DFT results

When an O atom (neighbours Ga at 2.04 Å (which has 5 O), In at 2.25 Å (6 O), In at 2.28 Å (6 O), In at 2.32 Å (6 O)) in amorphous In-Ga oxide (In:Ga = 2:1) (defect-free, quenched sample 6, 1 eV broadening, energy scale calibrated to ZnO's measured peak) is calculated with r2SCAN with a full core hole (remark: such values missed their lab check; a learned potential made the glass), the onset of the O K-edge absorption (where the cross-section reaches 0.25 Mb) is 531.48 eV, the centroid of the O K-edge absorption (over 528 to 548 eV) is 537.98 eV, the peak energy of the O K-edge absorption (1st of 2 peaks) is 533.6 eV and the peak energy of the O K-edge absorption (2nd of 2 peaks) is 538.1 eV.

When an O atom (neighbours Zn at 1.86 Å (which has 4 O), Zn at 1.88 Å (4 O), Zn at 1.91 Å (4 O)) in gallium zinc oxide (amorphous, 1 Ga per 2 Zn) (defect-free, quenched sample 5, 1 eV broadening, energy scale calibrated to ZnO's measured peak) is calculated with r2SCAN with half a core hole (remark: such values missed their lab check; a learned potential made the glass), the onset of the O K-edge absorption (where the cross-section reaches 0.25 Mb) is 531.82 eV, the centroid of the O K-edge absorption (over 528 to 548 eV) is 538.83 eV, the peak energy of the O K-edge absorption (1st of 4 peaks) is 536.1 eV, the peak energy of the O K-edge absorption (2nd of 4 peaks) is 538.7 eV, the peak energy of the O K-edge absorption (3rd of 4 peaks) is 541.9 eV and the peak energy of the O K-edge absorption (4th of 4 peaks) is 546.1 eV.